DFT results

Pb2CoAs2O8 (C2/m) by r2SCAN → largest spin moment on one atom 2.670 μB
rhombohedral AlIn₂YO₆ (No. 146) by SevenNet-l3i5 (machine-learned potential) → formation energy -2.35 eV/atom
trigonal Ga₂InNi₆Mn₃ (No. 164), biaxially strained by -2.4% in the (0001) plane by PBE → strain normal to the (0001) plane 2.223 %
Li4GeCO6 (C2), at 8 GPa by SevenNet-l3i5 (machine-learned potential) → volume 9.2 Å³/atom
monoclinic Zr₂PbBaO₆ (No. 8), biaxially strained by -1.5% in the (100) plane by HSE06@PBE → theoretical band gap 5.26 eV
monoclinic AlIn₅P₆ (No. 6) by PBE → electron effective mass 0.07 m_e
CuSbF4 (R-3m) by r2SCAN (remark: doubtful) → hole mass (harmonic mean over directions) 6.538 m_e
rhombohedral AgNi₃Li₃O₈ (No. 166) by RPBE → density of states within about 0.4 eV of the Fermi level 0.487 states/eV per atom, spin polarisation near the Fermi level 49.83 %, largest spin moment on one atom 0.622 μB